Computed values

Crystal & Symmetry & Theory & Remark & Formation energy from the elements [eV/atom] \\
\hline
cubic Rb2AgAlI6 & No. 225 & PBEsol & - & -1.04 \\
rhombohedral Cs2Na2HgSb2 & No. 166 & PBEsol & - & -0.35 \\
tetragonal SrMnIrP2 & No. 119 & PET-OMat-S (machine-learned potential) & - & -0.85 \\
Ag5Cu3 & P4/mmm & TM & doubtful: it includes the strain energy of another functional's geometry & 0.09 \\